[PBEsol] ruthenium substituting for aluminum at the coincidence interface of NiAl(110) with body-centered cubic tantalum (110), 1 solute per 0.70 nm², 2:3 surface unit cell match, twist angle 0°, Ta strain 0.1% and 0.1% (remark: the same calculation in r2SCAN missed its lab check; an idealized interface, with no sites tried inside the Ta; the conductor would break within itself first): Rice-Wang change in the work of separation per solute atom (negative if embrittling) (solute on the Ta fracture surface) = 1.74 eV
[r2SCAN+rVV10] bare ruthenium (0001) substrate, band of the umbrella of CH3 bonded to N (mixed with the antisymmetric deformation of CH3 bonded to N; 2 modes per cell) at the reacting site before the step NMe2* + H* → HNMe2 (earlier: HNMe2 dissociates at a bond to H), cell covering 1.0 square nanometres (remark: not checked against measurements): infrared intensity (per cell, field normal to the surface) = 2.8 km/mol
[r2SCAN] HfZrO4 in Pc, Rh on Hf's site, net spin 1 μB at charge -4 and 0 μB at charge -5, in a metastable form at charge -4 (remark: it has rearranged away from the named sites; one charge is never the lowest (negative U); this method missed its lab check): transition level above valence band (-4/-5) = 3.72 eV, transition level below conduction band (-4/-5) = 0.74 eV
[RPBE on r2SCAN geometries] NbB2 in #191, vacancy-mediated Li diffusion, substituting for Nb, as a complex with a vacant Nb site (remark: not checked against measurements): solute-vacancy binding energy (positive if they attract) = 0.01 eV